Simulation summary

amorphous (ZrO2)0.52(HfO2)0.39(SiO2)0.09 / r2SCAN (remark: a learned potential made the glass) / static dielectric constant 20.2
amorphous (TiO2)0.796(GeO2)0.157(Ta2O5)0.047 / r2SCAN (remark: a learned potential made the glass) / static dielectric constant 25.4
amorphous Sb22Se63S15 (at.%) / r2SCAN+rVV10 (remark: a learned potential made the glass) / density 4.535 g/cm³ / Young's modulus 16.5 GPa / formation energy -0.0434 eV/atom
amorphous Al0.58Si0.42O1.14N0.38 / r2SCAN with HSE06's shift (remark: a learned potential made the glass) / theoretical Tauc gap 5.48 eV / refractive index at 633 nm 1.719
amorphous In2O3–WO3 (72.4 mol% In2O3, 27.6 mol% WO3) / r2SCAN+rVV10 (remark: a learned potential made the glass) / density 7.014 g/cm³ / Young's modulus 95.4 GPa / mean coordination of the cations 5.73 / mean bond length 2.120 Å / formation energy -1.89 eV/atom
amorphous (ZnO)0.83(Al2O3)0.17 / r2SCAN (remark: a learned potential made the glass) / static dielectric constant 11.2
amorphous (Ta2O5)0.626(ZnO)0.374 / r2SCAN+rVV10 (remark: a learned potential made the glass) / density 7.237 g/cm³ / Young's modulus 94.5 GPa / mean coordination of the cations 5.28 / mean bond length 1.967 Å / formation energy -2.82 eV/atom
amorphous Co66Si9B25 (at.%) / r2SCAN (remark: a learned potential made the glass) / density 7.748 g/cm³ / mean coordination 11.8 / mean bond length 2.367 Å / formation energy -0.0655 eV/atom